crystal, space group, case, theory, C_Q(⁶⁹Ga) [MHz], N↑ − N↓ in the atom's Voronoi cell [electrons]
gallium nitride (GaN), -, "Pt replacing Ga, charge 0, spin 3/2, about C3v symmetry, nucleus: Ga with 4 N at 1.95 to 1.96 Å, 5.17 Å from the atom with the most spin", PBEsol on HSE06 geometries, 2.94, 0.001
β-Ga2O3, C2/m, "N on O's site, charge +2, spin 1/2, on the O site with 3 Ga at a mean 1.91 Å, about C1 symmetry, nucleus: Ga with 5 O at 1.92 to 2.09 Å and 1 N at 2.10 Å, 2.1 Å from the atom with the most spin", DD-PBE0 on HSE06 geometries, -6.96, -0.001